Computed values

Q: What does r2SCAN+rVV10 give for RbBaVS4 in P21/m, no. 11?
A: The elastic constant C11 is 34.2 GPa, the elastic constant C12 is 7.9 GPa, the elastic constant C13 is 14.2 GPa, the elastic constant C22 is 49.9 GPa, the elastic constant C23 is 11.6 GPa and the elastic constant C33 is 35.7 GPa.

Task: estimate the r2SCAN+rVV10 result for Cs2PdI3Br in Amm2, no. 38.
Answer: minimum Pd–Br interatomic distance 2.50 angstrom, minimum Pd–I interatomic distance 2.61 angstrom and minimum Cs–Br interatomic distance 3.63 angstrom

Q: What does r²SCAN give for VNiPd2 in I4/mmm, no. 139?
A: The (ρλ)_max (worst transport axis) is 19.7 ×10⁻¹⁶ Ω m².

Q: What does r²SCAN give for TlP2IO8 in C2/m, no. 12?
A: The m*h (∥ [10−1]) is 0.96 m0, the hole effective mass along a direction 2° from [101] is 2.1 m0 and the hole effective mass along the b axis is 4.0 m0.

Task: estimate the r2SCAN+U result for Sr2LaWO6 in P-1, no. 2.
Answer: B/G ratio 2.52, longitudinal elastic wave velocity (vl) 5.49 km s⁻¹, transverse sound velocity 2.80 km s⁻¹, Debye velocity 3.14 km s⁻¹, Debye temperature θD 378 K and lower limit of lattice thermal conductivity 1.0 W/mK

Q: What does r²SCAN give for Sr2Pt3AgZn4 in P-4m2?
A: The average volume of strontium atoms by Bader partitioning is 18.3 Å³, the average volume of platinum atoms by Bader partitioning is 27.3 Å³, the average volume of silver atoms by Bader partitioning is 20.8 Å³ and the average volume of zinc atoms by Bader partitioning is 14.9 Å³.

Q: What does r2SCAN+rVV10 give for C12H20N2O2 in C2/c, no. 15?
A: The B/G ratio is 1.93, the longitudinal elastic wave velocity (vl) is 3.76 km s⁻¹, the transverse sound velocity is 2.08 km s⁻¹, the Debye velocity is 2.32 km s⁻¹, the Debye temperature θD is 348 K and the lower limit of lattice thermal conductivity is 1.1 W/mK.

Task: estimate the r2SCAN+rVV10 shifted to the HSE06 gap result for C13H19F2NO5 in P-1, no. 2.
Answer: direct absorption onset at α = 1 μm⁻¹ 4.27 eV, computed offset of the absorption onset above the band gap 0.03 eV, direct absorption onset at α = 10 μm⁻¹ 4.27 eV, α_dir(589 nm) 0.00 per μm and limiting efficiency of a 0.5-micrometre-thick solar cell based on the direct absorption spectrum 0.0 %